Computed values

FeTlCl3 [C2/m, monoclinic] by r²SCAN+U+rVV10 => computed band gap 3.01 eV
Ir4YCa [F-43m, cubic] by DFT (r2SCAN) => 3d-projected local density of states at the Fermi level per eV per calcium atom 0.10, 4d-projected local density of states at the Fermi level per eV per yttrium atom 0.23, 5d-projected local density of states at the Fermi level per eV per iridium atom 1.19
CdRb2CsF5 [Immm, orthorhombic] by DFT (r2SCAN) => mean atoms-in-molecules (AIM) charge on Cs 0.91 e, mean atoms-in-molecules (AIM) charge on Rb 0.89 e, mean atoms-in-molecules (AIM) charge on Cd 1.46 e, mean atoms-in-molecules (AIM) charge on F -0.83 e
CrMo2V2 [Cmcm, orthorhombic] by DFT (r2SCAN) => magnetic polarization J 0.044 T, spin polarization P at the Fermi energy -21 %
InAu7Ca2 [P-4m2, tetragonal] by DFT (r2SCAN) => average interband dielectric loss factor ε″ over the 800–2500 nm band 41
MgRh6Zn5 [Immm] by DFT (r2SCAN) => interband ε_2 at 0.5 eV 39, interband ε_2 at 0.75 eV 21, interband ε_2 at 1 eV 15, interband ε_2 at 1.25 eV 10, interband ε_2 at 1.5 eV 8.1, interband ε_2 at 2 eV 9.6
BiGa2Ag2 [I4/mmm, tetragonal] by DFT (r2SCAN) => G 14.6 GPa, Young's modulus 40.9 GPa, Poisson's coefficient ν 0.40, theoretical density 9.08 g cm⁻³, K 70.5 GPa, elastic anisotropy index Aᵁ 3.2
FeRb2Te3O12 [R-3m, rhombohedral] by DFT (r2SCAN) => average volume per atom 14.2 Å^3/atom